Simulation summary

- WO2 (space group P63/mmc): r²SCAN formation energy -2.1 eV atom⁻¹; vs measured: WO2 (P21/c): formation enthalpy -134 kcal/mol
- diamond (C), doped with 10^19 cm⁻³ B and 10^18.5 cm⁻³ N, grown at 1700 °C: VASP (PBEsol with hybrid band edges) log₁₀ of the free-hole density nh in cm⁻³ 16.02, log10 of the solubility limit in cm⁻³ 16.65, supersaturation of the dopant 0.364 eV
- Si: silicon with 2 B added and 3 Si removed, in charge state −2, structure ebc967: our DFT code (PBEsol) net change in energy since the start -0.37 eV
- ReTeSe (space group F-43m, cubic): HSE06 computed minimum direct band gap 1.12 eV